First-principles data

At the r2SCAN level, orthorhombic CuSe2(101) surface (Se-terminated, with Cu beneath) shows a work function of 5.25 eV.
At the r2SCAN+rVV10 level, the (010) surface of lutetium telluride LuTe3 in Cmcm, orthorhombic (terminated by 2 Te, with Lu beneath) shows a work function of 4.91 eV.
According to r2SCAN, intermetallic SrSn4(010) surface in Cmcm, orthorhombic (terminated by a half-occupied layer of Sn, with Sn beneath) has a work function of 3.69 eV.
According to r2SCAN, the (10-11) surface of Y3Pd4 in R-3 (ending in Pd over Y, Pd and Y) has a work function of 3.60 eV.
At the r2SCAN level, the (111) surface of beta1-Cu3Al in Fm-3m (ending in half a plane of Cu over Cu and Al) shows a work function of 4.46 eV.
According to r2SCAN, the (10-11) surface of CoPdSb2 in P-3m1 (ending in Sb over Pd) has a work function of 4.61 eV.
At the r2SCAN level, the (211) surface of lutetium copper oxide LuCu2O4 in I41/a, tetragonal (Cu-terminated, with O beneath) shows a work function of 4.47 eV.
According to r2SCAN, intermetallic ZrPt3Al2(10-14) surface in P63/mmc, hexagonal (Pt-terminated, with Al and Pt beneath) has a work function of 4.29 eV.
At the r2SCAN+rVV10 level, NaCl-type ScSb(110) surface (terminated by a half-occupied layer of ScSb, with ScSb beneath) shows a work function of 4.39 eV.
At the r2SCAN level, the (110) surface of Mn2TaAl in Fm-3m (ending in Mn2TaAl over Mn2TaAl) shows a work function of 4.52 eV.
At the r2SCAN level, the (001) surface of La3Ni2As2N3 in I4/mmm (ending in N over La) shows a work function of 2.24 eV.
According to r2SCAN, the (101) surface of dysprosium iron germanide DyFe2Ge2 in I4/mmm, tetragonal (Fe-terminated, with Ge beneath) has a work function of 4.45 eV.
According to r2SCAN, the (001) surface of europium silicide EuSi6 in Cmcm, orthorhombic (Si-terminated, with Si and Si beneath) has a work function of 4.77 eV.
At the r2SCAN level, the (01-12) surface of manganese iron silicide MnFe3Si4 in R3, rhombohedral (terminated by a half-occupied layer of Si, with FeSi beneath) shows a work function of 4.62 eV.
At the r2SCAN level, the (103) surface of SrAg2InGe in Imm2 (ending in half a plane of In over 2 Ag) shows a work function of 3.76 eV.
According to r2SCAN, the (110) surface of strontium scandium ruthenium oxide Sr6ScRu2O12 in C2/m, monoclinic (terminated by a half-occupied layer of O, with Sr, O and ScO beneath) has a work function of 3.24 eV.
At the r2SCAN level, the (10-11) surface of Cr2Te3 in P-31c (ending in half a plane of Cr over Te) shows a work function of 5.01 eV.
At the r2SCAN+rVV10 level, the (0001) surface of YbMg2Bi2 in P-3m1 (ending in Mg over Bi) shows a work function of 2.87 eV.
At the r2SCAN level, CsCl-type YbZn(111) surface (Zn-terminated, with Yb beneath) shows a work function of 3.42 eV.
At the r2SCAN level, the (10-11) surface of barium zinc silicide BaZnSi in P63/mmc, hexagonal (terminated by a half-occupied layer of Ba, with Zn beneath) shows a work function of 2.34 eV.
At the r2SCAN level, intermetallic MgAu2(010) surface in Cmcm, orthorhombic (Au-terminated, with Au beneath) shows a work function of 4.82 eV.
At the r2SCAN level, the (001) surface of titanium phosphide TiP2 in Pnma, orthorhombic (terminated by a half-occupied layer of P, with P beneath) shows a work function of 5.10 eV.
At the r2SCAN level, the (10-10) surface of barium rhodium ruthenium oxide BaRhRuO6 in P312, trigonal (terminated by a half-occupied layer of BaO2, with Ru beneath) shows a work function of 4.47 eV.
According to r2SCAN, intermetallic Ru4Al13(40-1) surface in C2/m, monoclinic (terminated by 4 Al (out of Ru2Al9), with 2 Al, Ru2Al5 (out of Ru2Al9) and Al beneath) has a work function of 4.12 eV.